Calculations on a Pt atom occupying an Au lattice site (Pt$_{Au}$) in AuGaAl (space group R$\bar{3}$m) (1 in 8) with PET-MAD-S 1.6 (machine-learned potential) yield a substitution energy of -1.4 eV.
With r²SCAN+D3(BJ), we obtain for a Sb atom occupying a Se lattice site (Sb$_{Se}$) (site 1 of 5) in Hf$_3$Zr$_2$Se$_{10}$ (space group P$\bar{3}$m1) (1 in 30) a substitution energy of 3.0 eV.
Measurements on Ga2O3 (C2/m) find an electron affinity of 4 eV. Calculations on the (0001) surface of alpha-Ga2O3 (space group R-3c) (9.0 Å film) with GGA-PBE yield a conduction band minimum below the vacuum level of 4.1 eV.
Calculations on BiSbTe$_3$ (space group R3m) with PBE+D3(BJ) yield a lattice constant a of 4.323 Å, a c-axis lattice parameter of 29.97 Å, a density of 7.330 g/cm³, a ⟨d$_{NN}$⟩ of 3.058 Å and an average interlayer distance d of 9.989 Å.
Calculations on a two-dimensional (2D) nanosheet of WMoO$_6$ (space group Amm2) (2 layers) with rev-vdW-DF2 yield a cleaving energy of 0.3 J m⁻².
With r²SCAN, we obtain for a Bi atom occupying a Sn lattice site (Bi$_{Sn}$) (site 2 of 2) in Sn$_2$GeSiO$_8$ (space group Imm2) (16.7% Bi) a lattice constant a of 6.486 Å, a lattice parameter b of 6.482 Å, a c-axis lattice parameter of 6.052 Å, a doped-site bond distance d$_{avg}$, averaged over the 6 nearest neighbours of 2.154 Å and a ΔV/V (per-atom volumes) of 2.314 %.
Calculations on a neutral Si-site vacancy (V$_{Si}$) (site 1 of 3) in Si$_5$C$_2$Ge$_3$ (space group C2) (30-atom cell) with GGA-PBE (remark: doubtful: the moment doesn't fit the electron count, so bands are partly filled on this k-mesh) yield a net magnetic moment of the simulation cell (spin only) of 0.673 Bohr magnetons and a largest on-site spin moment of 0.171 Bohr magnetons.
Calculations on Ca$_6$As$_3$BrCl$_2$ (space group P31m) with MS2 yield a cell volume per atom of 31 Å^3/atom.
Calculations on the (11$\bar{2}$0) surface of Ag$_2$BrI (space group R3m) (8.9 Å film) with TPSS yield an ionization energy of 5.9 eV.
Calculations on Sc$_2$InAl$_3$N$_6$ (space group P31m) with GGA-PBEsol yield a direction-averaged hole mass m$_h$ (harmonic mean) of 3.362 m0, a VRH shear modulus G of 67.06 GPa, a modulus of elasticity (Hill average) of 177.2 GPa, a single-crystal elastic constant C11 of 258.5 GPa and a single-crystal elastic constant C12 of 110.9 GPa.
With PET-OMat-S (machine-learned potential), we obtain for A15 Nb3Si (space group Pm-3n) a heat of formation of -0.4 eV per atom.
Measurements on ZnO (P63mc) find an electron affinity of 4.5 eV. With HSE06@PBE, we obtain for the (110) surface of ZnO (space group F$\bar{4}$3m) (9.7 Å film) a conduction band minimum below the vacuum level of 4.7 eV.